{"compound": "TiW", "space_group": "Cmmm", "system": "-2% biaxial strain in the (001) plane", "method": "DFT (PBEsol)", "average DOS within approximately ±0.2 eV of the Fermi level [states/eV per atom]": 1.393, "average vF [10⁵ m/s]": 4.084, "E_strained − E_unstrained [meV/atom]": 12.16, "mean biaxial stress (tension positive) [GPa]": -6.727}
{"compound": "tetragonal LaTiO2Se", "space_group": "P4/mmm, no. 123", "method": "DFT (PBE)", "average DOS within approximately ±0.2 eV of the Fermi level [states/eV per atom]": 0.398}
{"compound": "hcp silver", "system": "+0.75% (11-20) biaxial strain", "method": "rVV10", "average DOS within approximately ±0.2 eV of the Fermi level [states/eV per atom]": 0.294, "average vF [10⁵ m/s]": 13.27, "E_strained − E_unstrained [meV/atom]": 0.948, "mean biaxial stress (tension positive) [GPa]": 1.047}
{"compound": "trigonal InBP2", "space_group": "P-3m1, no. 164", "method": "r2SCAN meta-GGA", "average DOS within approximately ±0.2 eV of the Fermi level [states/eV per atom]": 0.340}